First-principles data

crystal	space group	functional	remark	hole eff. mass (directional harmonic avg.) [m_e]
Lu2Si2O7	P21/c, monoclinic	r2SCAN+D3(BJ)	doubtful	1.889
MgHgS2	Pmn21, orthorhombic	r2SCAN+SOC	doubtful	0.670